First-principles data

When oxygen vacancy near the a-HfO2/a-InGa3Zn2O8 interface (1.4 Å into the amorphous InGa3Zn2O8 from interface 1, total charge +1, reaction: H in the O vacancy → the vacancy + H on a nearby anion) is calculated with r2SCAN meta-GGA (remark: one path at one site in one model; only H's modes are counted; not checked against measurements), the ZPE(TS) − ZPE(initial state), H isotope is -0.080 eV, the ZPE(TS) − ZPE(initial state), D isotope is -0.056 eV, the ΔE_ZPE,rev (H) is -0.182 eV, the zero-point energy correction to the reverse barrier for deuterium is -0.129 eV, the ZPE correction to the reaction energy (H) is 0.103 eV and the reaction-energy shift from zero-point motion for ²H is 0.073 eV.
When missing O atom near the interface of an Al2O3 film on GaN(0001) (0.8 Å into the amorphous Al2O3 from interface 1, the Ga face, (0001), of GaN against Al2O3, total charge +1, reaction: H in the O vacancy → the vacancy + H on a nearby anion) is calculated with r2SCAN meta-GGA (remark: one path at one site in one model; the products have a lower arrangement; only H's modes are counted; not checked against measurements), the ZPE(TS) − ZPE(initial state), H isotope is -0.055 eV, the ZPE(TS) − ZPE(initial state), D isotope is -0.039 eV, the ΔE_ZPE,rev (H) is -0.170 eV, the zero-point energy correction to the reverse barrier for deuterium is -0.120 eV, the ZPE correction to the reaction energy (H) is 0.115 eV and the reaction-energy shift from zero-point motion for ²H is 0.081 eV.
When oxygen vacancy near the a-La2O3/a-SiO2 interface (0.3 Å into the amorphous SiO2 from interface 1, total charge +1, reaction: H in the O vacancy → the vacancy + H on a nearby anion) is calculated with r2SCAN meta-GGA (remark: one path at one site in one model; only H's modes are counted; not checked against measurements), the ZPE(TS) − ZPE(initial state), H isotope is -0.088 eV, the ZPE(TS) − ZPE(initial state), D isotope is -0.062 eV, the ΔE_ZPE,rev (H) is -0.130 eV, the zero-point energy correction to the reverse barrier for deuterium is -0.092 eV, the ZPE correction to the reaction energy (H) is 0.042 eV and the reaction-energy shift from zero-point motion for ²H is 0.030 eV.
When a Ga dangling bond (backed by three N) near the interface of Si3N4 on the polar faces of GaN (0.6 Å into the GaN from interface 1, the Ga face, (0001), of GaN against Si3N4, total charge 0, reaction: Ga• + H2 → Ga-H + H) is calculated with r2SCAN meta-GGA (remark: one path at one site in one model; the released atom ends up bonded, not free; the H2 is bound to the site; only H's modes are counted; not checked against measurements), the ZPE(TS) − ZPE(initial state), H isotope is -0.107 eV, the ZPE(TS) − ZPE(initial state), D isotope is -0.075 eV, the ΔE_ZPE,rev (H) is -0.207 eV, the zero-point energy correction to the reverse barrier for deuterium is -0.146 eV, the ZPE correction to the reaction energy (H) is 0.100 eV and the reaction-energy shift from zero-point motion for ²H is 0.071 eV.
We ran r2SCAN meta-GGA on oxygen vacancy near the a-HfO2/a-InGaZn4O7 interface (5.4 Å into the amorphous HfO2 from interface 1, total charge +1, reaction: H in the O vacancy → the vacancy + H on a nearby anion) (remark: one path at one site in one model; only H's modes are counted; not checked against measurements) and found that its ZPE(TS) − ZPE(initial state), H isotope is -0.065 eV, its ZPE(TS) − ZPE(initial state), D isotope is -0.046 eV, its ΔE_ZPE,rev (H) is -0.183 eV, its zero-point energy correction to the reverse barrier for deuterium is -0.129 eV, its ZPE correction to the reaction energy (H) is 0.118 eV and its reaction-energy shift from zero-point motion for ²H is 0.083 eV.
When oxygen vacancy near the a-Al2O3/a-InGaZnO4 interface (2.4 Å into the amorphous InGaZnO4 from interface 1, total charge +1, reaction: H in the O vacancy → the vacancy + H on a nearby anion) is calculated with r2SCAN meta-GGA (remark: one path at one site in one model; the reactants have a lower arrangement; the products have a lower arrangement; only H's modes are counted; not checked against measurements), the ZPE(TS) − ZPE(initial state), H isotope is -0.075 eV, the ZPE(TS) − ZPE(initial state), D isotope is -0.053 eV, the ΔE_ZPE,rev (H) is -0.184 eV, the zero-point energy correction to the reverse barrier for deuterium is -0.130 eV, the ZPE correction to the reaction energy (H) is 0.109 eV and the reaction-energy shift from zero-point motion for ²H is 0.077 eV.
We ran r2SCAN meta-GGA on an ordinary Si–Si bond in the vicinity of the interface of nitrided SiO2 with (001) silicon (1.2 Å into the Si from interface 1, total charge 0, reaction: Si-Si + HF → Si-F + H-Si) (remark: one path at one site in one model; only H's modes are counted; not checked against measurements) and found that its ZPE(TS) − ZPE(initial state), H isotope is -0.163 eV, its ZPE(TS) − ZPE(initial state), D isotope is -0.115 eV, its ΔE_ZPE,rev (H) is -0.075 eV, its zero-point energy correction to the reverse barrier for deuterium is -0.053 eV, its ZPE correction to the reaction energy (H) is -0.088 eV and its reaction-energy shift from zero-point motion for ²H is -0.062 eV.
We ran r2SCAN meta-GGA on three-coordinated Si bonded to one Ge, one O and one Si near the interface of HfO2/SiO2 on Si0.75Ge0.25(001) biaxially strained to Si (0.6 Å into the Si0.75Ge0.25 from interface 1, the upper (001) face of Si0.75Ge0.25 against SiO2, total charge 0, reaction: Si-F + H2O → Si-OH + HF) (remark: one path at one site in one model; more than one step, with one saddle converged; only H's modes are counted, with one too many at the saddle; not checked against measurements) and found that its ZPE(TS) − ZPE(initial state), H isotope is 0.013 eV, its ZPE(TS) − ZPE(initial state), D isotope is 0.009 eV, its ΔE_ZPE,rev (H) is 0.030 eV, its zero-point energy correction to the reverse barrier for deuterium is 0.021 eV, its ZPE correction to the reaction energy (H) is -0.017 eV and its reaction-energy shift from zero-point motion for ²H is -0.012 eV.
We ran r2SCAN meta-GGA on a silicon dangling bond with three carbon back bonds near the interface between SiO2 and the polar surfaces of 4H-SiC (0.8 Å into the 4H-SiC from interface 1, the Si face, (0001), of 4H-SiC against SiO2, total charge 0, reaction: Si-H + HCl → Si-Cl + H2) (remark: one path at one site in one model; only H's modes are counted; not checked against measurements) and found that its ZPE(TS) − ZPE(initial state), H isotope is -0.056 eV, its ZPE(TS) − ZPE(initial state), D isotope is -0.040 eV, its ΔE_ZPE,rev (H) is 0.054 eV, its zero-point energy correction to the reverse barrier for deuterium is 0.038 eV, its ZPE correction to the reaction energy (H) is -0.110 eV and its reaction-energy shift from zero-point motion for ²H is -0.078 eV.
We ran r2SCAN meta-GGA on a defect-free In-O bonding site near the interface of an a-SiO2 film on a-InGaZnO4 (model 2) (0.2 Å into the amorphous SiO2 from interface 2, total charge 0, reaction: In-O + H2O → In-OH + H-O) (remark: one path at one site in one model; the bonds that change differ from those named; the reactants have a lower arrangement; only H's modes are counted, with one too many at the saddle; not checked against measurements) and found that its ZPE(TS) − ZPE(initial state), H isotope is -0.019 eV, its ZPE(TS) − ZPE(initial state), D isotope is -0.014 eV, its ΔE_ZPE,rev (H) is -0.026 eV, its zero-point energy correction to the reverse barrier for deuterium is -0.018 eV, its ZPE correction to the reaction energy (H) is 0.006 eV and its reaction-energy shift from zero-point motion for ²H is 0.005 eV.
We ran r2SCAN meta-GGA on oxygen vacancy near the a-HfO2/a-Al2O3 interface (0.9 Å into the amorphous HfO2 from interface 1, total charge +1, reaction: H in the O vacancy → the vacancy + H on a nearby anion) (remark: one path at one site in one model; an end point may not be fully relaxed; only H's modes are counted, with one too many at the saddle; not checked against measurements) and found that its ZPE(TS) − ZPE(initial state), H isotope is 0.014 eV, its ZPE(TS) − ZPE(initial state), D isotope is 0.010 eV, its ΔE_ZPE,rev (H) is -0.079 eV, its zero-point energy correction to the reverse barrier for deuterium is -0.056 eV, its ZPE correction to the reaction energy (H) is 0.093 eV and its reaction-energy shift from zero-point motion for ²H is 0.066 eV.
We ran r2SCAN meta-GGA on the As_2O≡Ga• defect near the interface of Al2O3 on cation-ended In0.5Ga0.5As(001) (0.5 Å into the In0.5Ga0.5As from interface 2, the lower cation-terminated (001) face of In0.5Ga0.5As against Al2O3, total charge 0, reaction: Ga• + NH3 → Ga-NH2 + H) (remark: one path at one site in one model; the released atom ends up bonded, not free; only H's modes are counted; not checked against measurements) and found that its ZPE(TS) − ZPE(initial state), H isotope is -0.160 eV, its ZPE(TS) − ZPE(initial state), D isotope is -0.113 eV, its ΔE_ZPE,rev (H) is -0.137 eV, its zero-point energy correction to the reverse barrier for deuterium is -0.097 eV, its ZPE correction to the reaction energy (H) is -0.023 eV and its reaction-energy shift from zero-point motion for ²H is -0.016 eV.